Calculated properties

| Formula | Symmetry | Functional | Computed direct gap E_g^dir [eV] | Computed E_g^SOC [eV] |
|---|---|---|---|---|
| Ba2PtH6 | Cmce | DFT-HSE06 | 2.72 | 2.62 |